{"compound": "hydroxylated monoclinic HfO2(-111), with 2.3 terminal OH and 2.3 bridging OH per nm²", "system": "surface Hf atom (bonded to 6 O, and to O of the adsorbate; 1.9 Å below the adsorbate-free surface's top heavy atom; one of 4 alike) beside intact adsorbed Cr(CO)6, coverage 0.76 per nm²", "method": "r2SCAN ΔSCF on r2SCAN+rVV10 geometries", "remark": "its lab check passed, but had no case like this; a bond of the surface opens; less sure, as electrons probably drifted into a level that the hole pulls down; less sure for a transition metal in a compound", "Hf 4f7/2 CLS relative to the substrate component [eV]": 0.08, "Hf 4f7/2 XPS shift due to final-state effects, measured from the substrate's own peak [eV]": 0.03}